Simulation summary

Crystal & Symmetry & System & Method & Remark & Result \\
\hline
cubic dicopper oxide & Pn-3m & silicon dopant on an oxygen site & G0W0 from r2SCAN + r2SCAN relaxation energies & spin-orbit coupling matters here, and is left out; not converged with the cell's size; not checked against measurements & transition level above valence band (+1/0) 0.29 eV \\
OH-terminated amorphous Al2O3 (7.2 OH nm⁻²) & - & reaction SiMe3(NMe2) → SiMe3* + NMe2* (SiMe3(NMe2) = (dimethylamino)trimethylsilane), slab cell with a surface area of 1.11 nm² & r2SCAN+rVV10 & one patch of a glass that a learned potential made; the slab has a lower form & Bader charge of the reacting O atom at the transition state -1.57 e; Bader charge of the reacting Al atom at the transition state 2.58 e; Bader charge of the reacting Si atom at the transition state 2.95 e; Bader charge of the reacting N atom at the transition state -1.39 e \\